First-principles data

With HSE06 ΔSCF on r2SCAN+rVV10 geometries, we obtain for a C atom (in a molecule with no bond to the surface; bonded to 2 H, C and Si) of intact adsorbed (3-aminopropyl)triethoxysilane on amorphous SiO2 bearing 4.1 silicon-bound CH3 groups per square nanometer (at a coverage of 0.69/nm²) (remark: not checked against measurements; one small patch, and a learned potential made the glass) a core-level C 1s binding-energy shift (relative to C bonded to 2 H, C and Si in gaseous APTES) of -0.65 eV.

Calculations on a C atom (in C5H5N; bonded to H, N and C, and to Si of the surface) of reacted pyridine (inserted into a surface Si-Si bond) on F/Si(100)-(2×1) (1 ML, one F per dimer atom) (at a coverage of 0.85/nm²) with HSE06 ΔSCF on r2SCAN+rVV10 geometries (remark: not checked against measurements; other products may be lower) yield a core-level C 1s binding-energy shift (relative to C bonded to H, N and C in gaseous pyridine) of -0.04 eV.

Calculations on a C atom (bonded to H and 2 C; one of 2 alike) of intact adsorbed thiophene on clean Si-Co-Si trilayer-terminated CoSi2(111) (at a coverage of 0.91/nm²) with r2SCAN ΔSCF on r2SCAN+rVV10 geometries (remark: not checked against measurements) yield a core-level C 1s binding-energy shift (relative to C bonded to H and 2 C in gaseous thiophene, after adding the adsorbate-free surface's work function) of -0.93 eV, an initial-state part of the C 1s shift (relative to C bonded to H and 2 C in gaseous thiophene, after adding the adsorbate-free surface's work function) of 1.65 eV and a final-state (screening) part of the C 1s shift (relative to C bonded to H and 2 C in gaseous thiophene, after adding the adsorbate-free surface's work function) of -2.58 eV.

With RPBE ΔSCF on r2SCAN+rVV10 geometries, we obtain for a C atom (bonded to 2 H, C and Al; C-C 1.53 Å, C-Al 1.97 Å) of intact adsorbed AlEt3 on Mo(110), with half a layer of O in threefold hollows (2×1) (coverage 0.89 per nm²) (remark: not checked against measurements; at best metastable, as a reacted form is lower) a core-level C 1s binding-energy shift (relative to C bonded to 2 H, C and Al in gaseous AlEt3, after adding the adsorbate-free surface's work function) of -1.15 eV.